{"formula": "tetragonal Hg5S4Se", "sg": "I-4m2", "xc": "Stillinger-Weber (force field)", "remark": "without LO-TO splitting", "top optical phonon [cm⁻¹]": 347}
{"formula": "TaMoSe4", "case": "2D sheet, uniaxially strained in-plane by +1.5%, normal to a shortest lattice vector", "xc": "PET-MAD-S 1.6 (machine-learned potential)", "remark": "without LO-TO splitting", "top optical phonon [cm⁻¹]": 314}